monoclinic HgMg2Se3 in Cc, monoclinic, (33-1) surface
functional: DFT (r2SCAN)
surface energy: 0.41 J m⁻²

rhombohedral CuGeAsS in R3m, rhombohedral, (0001) surface
functional: r2SCAN+rVV10
surface energy: 0.49 J m⁻²

monoclinic GaPd2Mg2 in C2/c, monoclinic, (110) surface
functional: DFT (r2SCAN)
surface energy: 1.16 J m⁻²

rhombohedral OsAc6O12 in R-3, rhombohedral, (21-31) surface
functional: DFT (r2SCAN)
surface energy: 0.67 J m⁻²

orthorhombic PdRb2O2 in Immm, orthorhombic, (011) surface
functional: DFT (r2SCAN)
surface energy: 0.45 J m⁻²

hexagonal AuSi in P63/mmc, hexagonal, (11-24) surface
functional: DFT (r2SCAN)
remark: perhaps lowered by a distortion
surface energy: 0.38 J m⁻²

AgZn2InTe4 in I-4, (100) surface
functional: r2SCAN+rVV10
surface energy: 0.66 J m⁻²

tetragonal CaGeN2 in I-42d, tetragonal, (101) surface
functional: r2SCAN+rVV10
surface energy: 1.80 J m⁻²

orthorhombic NbCaO3, (101) surface
functional: DFT (r2SCAN)
surface energy: 1.35 J m⁻²

Bi4As2Se3 in P-3m1, (0001) surface
functional: DFT (r2SCAN)
surface energy: 0.09 J m⁻²

alpha-Ti, (10-12) surface
functional: DFT (r2SCAN)
surface energy: 2.18 J m⁻²
expt.: Ti (P63/mmc): mean surface energy 1.7 J/m²

hexagonal PdMgY in P-62m, hexagonal, (0001) surface
functional: DFT (r2SCAN)
surface energy: 1.13 J m⁻²

monoclinic MoYB3 in P21/m, monoclinic, (10-1) surface
functional: DFT (r2SCAN)
surface energy: 2.35 J m⁻²

monoclinic BiSrO3, (11-3) surface
functional: DFT (r2SCAN)
surface energy: 0.71 J m⁻²

SrLaMgSbO6 in Pc, (111) surface
functional: DFT (r2SCAN)
surface energy: 1.42 J m⁻²

Y4Sb3 in I-43d, (211) surface
functional: r2SCAN+rVV10
surface energy: 1.17 J m⁻²

monoclinic Al2InP3 in Cc, monoclinic, (010) surface
functional: DFT (r2SCAN)
surface energy: 0.88 J m⁻²

orthorhombic NiCoMg in Imma, orthorhombic, (011) surface
functional: DFT (r2SCAN)
surface energy: 1.79 J m⁻²

monoclinic MgNaBO3 in C2/c, monoclinic, (11-2) surface
functional: DFT (r2SCAN)
surface energy: 1.09 J m⁻²

Al2ZnO4 spinel, (311) surface
functional: DFT (r2SCAN)
remark: may be polar
surface energy: 1.96 J m⁻²

WC-type HfS, (10-10) surface
functional: r2SCAN+rVV10
surface energy: 2.00 J m⁻²

beta-NaFeO2-type CdGeN2, (210) surface
functional: r2SCAN+rVV10
surface energy: 1.79 J m⁻²

monoclinic Zr8C2N3 in C2/m, monoclinic, (20-1) surface
functional: DFT (r2SCAN)
surface energy: 2.15 J m⁻²

HfBr in R-3m, (0001) surface
functional: r2SCAN+D4
surface energy: 0.10 J m⁻²

Aurivillius-phase Ta2Bi2BaO9 in I4/mmm, tetragonal, (101) surface
functional: DFT (r2SCAN)
surface energy: 0.99 J m⁻²

Cu3Au-type Pd3Mn, (111) surface
functional: DFT (r2SCAN)
surface energy: 1.50 J m⁻²

orthorhombic Tl2Li2GeTe4 in Fmm2, orthorhombic, (120) surface
functional: r2SCAN+rVV10
surface energy: 0.36 J m⁻²

tetragonal In2Ni2La in P4/nmm, tetragonal, (102) surface, non-spin-polarized
functional: DFT (r2SCAN)
remark: perhaps lowered by a distortion
surface energy: 1.09 J m⁻²

rhombohedral TiFe3Bi3BaO12 in R3, rhombohedral, (0001) surface
functional: r2SCAN+U
remark: may be polar
surface energy: 1.05 J m⁻²

hexagonal Gd3WO9B in P63, hexagonal, (21-30) surface
functional: DFT (r2SCAN)
surface energy: 1.12 J m⁻²

orthorhombic InCu2Sr2 in Immm, orthorhombic, (011) surface
functional: DFT (PBEsol)
surface energy: 0.68 J m⁻²

Hf in Im-3m, (100) surface
functional: DFT (r2SCAN)
surface energy: 1.64 J m⁻²